Simulation summary

We ran HISS on a single N-for-O substitution in an amorphous oxide with cation composition In:Ga:Zn = 1:1:4 (O site, d(O–Zn) = 1.90, 1.91 Å and d(O–In) = 2.07 Å in the pristine structure, EF = E_CBM, chemical potentials from ½N2 and ½O2) (remark: a learned potential made the glass; not checked against measurements, and a related check on crystals missed; one site in one model; may include the glass's own relaxation) and found that its E_f (q = -1) is 3.45 eV. When dissociative ionization of gaseous SnF3(NH2) by electron impact to give SnF3 + NH2⁺ + 2 e⁻ is calculated with CCSD(T)//ωB97X-D3(BJ) (remark: not checked against measurements), the reaction threshold energy from thermochemistry at 0 K is 14.35 eV. We ran PBEsol on rescaled r2SCAN geometries on a free-standing 1.37 nm thick (111) film of Mo (Im-3m) (15 atomic layers, 300 K, current along [1-21]) (remark: not checked against measurements) and found that its G_ball/W (ΔEF = -0.2 eV) is 11.3 G₀/nm, its G_ball/W (ΔEF = -0.1 eV) is 9.38 G₀/nm, its G_ball/W (ΔEF = +0.1 eV) is 8.53 G₀/nm and its G_ball/W (ΔEF = +0.2 eV) is 7.54 G₀/nm. When Mn 5-mer on monolayer hexagonal BN (most favorable adsorption geometry found, cluster unreacted with the surface) is calculated with r2SCAN+rVV10 (remark: this method missed its lab check), the energy gain per atom on clustering of isolated adatoms (positive if clustering is favorable) is 1.21 eV, the E_(N−1) + E1 − EN (adsorbed clusters and isolated adatom) is 1.95 eV, the binding energy per atom relative to free atoms (positive = bound) is 1.37 eV and the energy cost of dividing into two surface-bound clusters with 3 and 2 atoms is 3.23 eV. When dicarbonyl(methylcyclopentadienyl)(nitrosyl)molybdenum adsorbed on amorphous TiO2 surface with an OH density of 4.1 nm⁻² (lateral cell area: 1.46 nm²) is calculated with transition-state theory on rev-vdW-DF2//r2SCAN+rVV10 (remark: not checked against measurements; one patch of a glass that a learned potential made), the Ea(molecular desorption, 250 °C) in the Arrhenius rate law is 0.69 eV, the log10 of the molecular desorption rate constant in s⁻¹ at 150 °C is 9.9, the log10 of the molecular desorption rate constant in s⁻¹ at 250 °C is 11.5 and the log10 of the molecular desorption rate constant in s⁻¹ at 350 °C is 12.6. When the reaction of adsorbed H2 with adsorbed I to give adsorbed HI and adsorbed H on the Al-terminated (110) surface of Al3Ta is calculated with harmonic transition-state theory on optB88-vdW//rev-vdW-DF2 (remark: the same calculation in rev-vdW-DF2 missed its lab check on barriers), the log10 of the forward rate constant in s⁻¹ at 200 °C, per site at unit coverages is -6.3, the log10 of the forward rate constant in s⁻¹ at 300 °C, per site at unit coverages is -3.4, the log10 of the forward rate constant in s⁻¹ at 400 °C, per site at unit coverages is -1.4 and the log10 of the reverse rate constant in s⁻¹ at 300 °C, per site at unit coverages is 12.6. We ran r2SCAN+rVV10 on one CO2 molecule in amorphous SiO2 with one OH group to six Si (modelled as Si36O75H6) (at one cell's bottleneck, centred 2.14 Å from the nearest atom of the undisturbed glass, closest contact O to H 1.83 Å, at the transition state) (remark: the glass is a bond-switching model; a lower path may be missing) and found that its molecular Bader charge is -0.02 e, its bond length (maximum over the molecule's bonds) is 1.174 Å, its largest single-atom displacement of the glass network is 0.89 Å, its deformation energy of the glass is 0.39 eV and its residual strain energy E_strain after removing the gas is 0.04 eV. When Si incorporated on the Mo sublattice in 2H-MoTe2 (P63/mmc) is calculated with HSE06, the (0/+) defect level above the top of the valence band is 0.29 eV, the donor ionization energy (0/+) is 0.92 eV, the acceptor ionization energy (-/0) is 0.62 eV and the (-/0) defect level below the bottom of the conduction band is 0.59 eV. We ran PBEsol on w-Zn0.67Mg0.33O with Li at 8.33% of the metal sites and charge-balancing vacancies at 4.17% of the O sites (cell and ions relaxed to zero stress, single Zn28Mg16Li4O46 SQS cell) (remark: not checked against measurements) and found that its longitudinal wave velocity along the c axis at constant electric displacement is 6.47 km s⁻¹. We ran LDA on r2SCAN+rVV10 geometries on a hexagonal wurtzite Al0.67Sc0.33N(0001) slab between the C-terminated (111) surfaces of two TiC electrodes shorted together (film thickness 8 cation layers, ordered zigzag chains of the minor cation, B1-TiC constrained to the film's in-plane lattice, one domain) (remark: not checked against measurements; the electrode is strained by up to 7.1%; an electrode reconstructed; an interface reacted; a band edge is near the Fermi level in r2SCAN+rVV10, so carriers may spill into the film) and found that its E⊥ in the film (normal to the film plane, negative if opposing P) is -7.8 MV/cm. When a Zn atom (bonded to 4 O; 3.91 Å from the defect) at interstitial H (charge +1; as a hydroxyl; nearest metals Zn at 2.4 Å, Zn at 2.6 Å, Zn at 2.6 Å, Zn at 2.6 Å and Zn at 2.7 Å) in a-In-Zn-O (cation ratio In:Zn = 1:2) is calculated with r²SCAN (remark: such values missed their lab check; a learned potential made the glass; the structure isn't a minimum in HSE06), the ⁶⁷Zn NQCC (C_Q) is -21.2 MHz and the ηQ is 0.72. When a free-standing (011) film of 5 cation layers cut from polar orthorhombic (Pca21) HfO2 (polar axis c, bare) is calculated with r2SCAN+rVV10 (remark: not checked against measurements), the effective coordination number (ECoN) of cation layer 1 from the positive polar face is 5.3, the effective coordination number (ECoN) of cation layer 2 from the positive polar face is 6.7, the effective coordination number (ECoN) of cation layer 3 from the positive polar face is 6.4, the effective coordination number (ECoN) of cation layer 4 from the positive polar face is 6.4 and the effective coordination number (ECoN) of cation layer 5 from the positive polar face is 5.3.